Computed values

| compound | symmetry | method | CBM effective mass [mₑ] |
|---|---|---|---|
| β-B2O3 | Cmc21, No. 36 | r²SCAN | 0.62 |
| Ge2O3 | R-3, No. 148 | r²SCAN+rVV10 | 1.20 |
| MgZn6Mn12O24 | P1, No. 1 | r²SCAN+U | 4.30 |
| Na3GaRh2O6 | C2/m, No. 12 | r²SCAN | 2.30 |
| LiAs | P21/c, No. 14 | r²SCAN | 0.57 |
| CsRbWS4 | P21/m | r²SCAN+rVV10 | 2.40 |
| C12H15N3O4 | P1, No. 1 | r²SCAN+rVV10 | 18.00 |
| Fr2B12H12 | Fm-3 | r²SCAN | 0.54 |
| Sn3SbF9 | Pbcm, No. 57 | r²SCAN | 1.00 |
| Mg2CoNpO6 | R3, No. 146 | r²SCAN+U | 4.20 |
| BiAlGeO5 | C2/c | r²SCAN | 0.95 |
| Pd2V2O7 | C2/c, No. 15 | r²SCAN | 1.90 |
| ZnAl2Te4 | I-4 | r²SCAN+rVV10 | 0.41 |
| CsLiCuBr4 | P-1 | r²SCAN+rVV10 | 8.30 |
| GeO2 | P6322, No. 182 | r²SCAN | 0.47 |
| CsRb2PaO4 | C2/m, No. 12 | r²SCAN | 1.80 |